r²SCAN ΔSCF on r²SCAN+rVV10 geometries predicts that a surface Zn atom (bonded to 3 O, and to N of the adsorbate; 0.1 Å above the adsorbate-free surface's top heavy atom; one of 2 alike) beside the adsorbed product of the step Sn(NMe2)4 → Sn(NMe2)3* + NMe2* on bare wurtzite ZnO(10-10) (coverage 0.75 per nm²) (remark: its lab check passed, but had no case like this; the product may have lower forms) has a Zn 2p3/2 core-level shift with respect to the substrate line of -0.08 eV, a Zn 2p3/2 core-level shift excluding final-state screening, relative to the same line of the substrate of -0.04 eV and a final-state (screening) contribution to the Zn 2p3/2 binding energy shift from the substrate line of -0.04 eV.